First-principles data

VSiO3 [C2/c] / HSE / calculated smallest direct gap: 3.47 eV
PaO2Cl [Cmcm, #63] / r2SCAN shifted to the HSE06 gap + SOC / long-wavelength index of refraction: 2.00 / ion-clamped dielectric constant: 4.00 / refractive index at 589 nm: 2.05 / Δn (long-wavelength limit): 0.101 / Δn(589 nm): 0.113 / Vd: 26